Simulation summary

Formula  Space group  Theory  Calculated Eg [eV]
GaLi2  Cmcm, orthorhombic  OFR2  0.00